Calculated properties

| crystal | symmetry | case | theory | Np Mössbauer shift δ (w.r.t. NpAl$_2$) [mm/s] |
|---|---|---|---|---|
| TlNpSnBr$_6$ | P-31c | 237Np Mössbauer resonance | r2SCAN | 29 |
| MgInNpCl$_6$ | P-31c | 237Np Mössbauer resonance | r2SCAN | 29 |
| MnNpI$_6$ | P-31m | 237Np Mössbauer resonance | r2SCAN+rVV10 | 2 |
| NaNpO2(CO3) | Pmn21 | 237Np Mössbauer spectrum | r2SCAN | -18 |
| Rb$_2$PaNpO$_6$ | P4/mmm | 237Np Mössbauer resonance | r2SCAN | -35 |
| CsCdNpTe$_3$ | Cmcm | 237Np Mössbauer resonance | r2SCAN+rVV10 | 25 |
| NpPd2Au3 | Imm2 | 237Np Mössbauer spectrum | r2SCAN | 18 |
| LiNpSn2Br8 | P2/m | 237Np Mössbauer spectrum | r2SCAN | 30 |
| Na$_3$Pa$_2$NpSe$_6$ | C2/m | 237Np Mössbauer resonance | r2SCAN+rVV10 | 22 |
| NpSe$_4$Br$_6$ | P-1 | 237Np Mössbauer resonance | r2SCAN+rVV10 | -3 |
| LiAc2NpS5 | Cmc21 | 237Np Mössbauer spectrum | r2SCAN | 22 |
| Na$_2$ScNpTe$_4$ | P2/m | 237Np Mössbauer resonance | r2SCAN+rVV10 | 23 |